When triclinic Ge3H10Cl2N2O4 (P-1, No. 2) is calculated with HSE06+D3(BJ) (remark: doubtful), the hole mass (harmonic mean over directions) is 5.743 m_e.
When hexagonal TiVIr6 (P-6m2, No. 187) (at 20 GPa) is calculated with DFT-r2SCAN, the volume is 13.3 Å³/atom.